DD-RSH-CAM predicts that oxygen replacing selenium in As2Se3 (arsenic selenide) [C2/m, No. 12] (Wyckoff position 4i, 3-fold coordinated by As, average bond length 2.64 Å) has a minimum O–As interatomic distance in charge state 0 of 1.67 Å, a distance of the O atom from the lattice site, charge 0 of 0.71 Å, a minimum O–As interatomic distance in charge state -2 of 1.66 Å and a distance of the O atom from the lattice site, charge -2 of 0.69 Å.
DD-RSH-CAM predicts that interstitial O in GeAsSe [Pnna] has a minimum O–As interatomic distance in charge state 0 of 1.79 Å and a minimum O–Ge interatomic distance in charge state -2 of 1.79 Å.
DD-RSH-CAM predicts that oxygen replacing tellurium in α-arsenic tritelluride [C2/m, No. 12] (Wyckoff position 4i, 3-fold coordinated by As, average bond length 2.82 Å) (remark: this charge state isn't settled) has a minimum O–As interatomic distance in charge state 0 of 1.67 Å, a distance of the O atom from the lattice site, charge 0 of 0.84 Å, a minimum O–As interatomic distance in charge state -2 of 1.66 Å and a distance of the O atom from the lattice site, charge -2 of 0.66 Å.